Calculated properties

## amorphous InGaZnO4 of low density (5.53 g/cm³), Zn atom (bonded to 4 O at 1.89 to 2.03 Å), defect-free, quenched sample 3
HSE06 on r2SCAN geometries results
remark: such values missed their lab check; a learned potential made the glass
quadrupole coupling C_Q of ⁶⁷Zn: -20.7 MHz